DFT results

LAK on r2SCAN geometries predicts that the F-43m phase of SiGe with P-for-Ge substitution at 6.25% of the Ge positions (doping level 1.5×10²¹ cm⁻³) (chemically ordered alloy, periodic neutral impurities, r2SCAN lattice of the undoped host, spin-orbit coupling neglected) (remark: not checked against measurements) has a carrier group velocity at the Fermi surface divided by that of the pristine host band, corrected for the array's zone folding of 0.98, an unfolded-band spectral weight at kF of 93 %, a site-projected band weight on P (Fermi surface) of 7.2 % and a site-projected band weight at the Fermi surface (replaced atom, before doping) of 3.3 %.

LAK on r2SCAN geometries gives S-substituted β-Ga2O3 (C2/m, S on O sites, S/(S+O) = 2.78 at.%, 1.6×10²¹ cm⁻³) (periodic array of neutral dopants, site beside 3 Ga (1 of them tetrahedral), at the undoped r2SCAN lattice, no spin-orbit coupling) (remark: not checked against measurements) a conduction band velocity normalized to the undoped band's at the level one electron per dopant would reach (corrected for the dopant array's band folding) of 1, a Bloch spectral weight of the unfolded CB where EF would lie if each dopant donated one electron of 96 %, a fraction of conduction-band weight on sulfur at the level one electron per dopant would fill to of 1.6 % and a projection of the pristine host conduction band onto the atom the dopant replaces, at the Fermi energy assuming one electron per dopant of 1.4 %.

TASK on r2SCAN geometries gives As-substituted 4H-SiC (P63mc, 2.78% of Si atoms replaced, dopant density 1.3×10²¹ cm⁻³) (periodically repeated neutral dopants, k site coordinated by 4 C, r2SCAN lattice constants of the pristine host, site symmetry 3m, no SOC) (remark: not checked against measurements; another form is close in energy, and other methods may prefer it) a carrier group velocity at the Fermi surface divided by that of the pristine host band, corrected for the array's zone folding of 0.95, an unfolded-band spectral weight at kF of 92 %, a site-projected band weight on As (Fermi surface) of 7.6 % and a site-projected band weight at the Fermi surface (replaced atom, before doping) of 1.8 %.